Simulation summary

r2SCAN+rVV10 gives the ligand transfer F* + Sn(acac)2 → acac* + SnF(acac), which hands acac to a top Al atom (originally bonded to 6 F) on six-coordinate site of α-AlF3(01-12) (periodic surface cell, 1.92 nm² in area) (remark: the product has a lower form) a new O–Al bond length in the product of 1.76 Å.